compound & space group & method & density [g/cm³] & energy above competing phases [meV/atom] & cohesive energy [eV/atom] & states at Fermi level [per eV per atom] \\
\hline
Zr3Mn2Ge3 & Cmcm & r²SCAN & 7.08 & 62 & 5.09 & 0.41 \\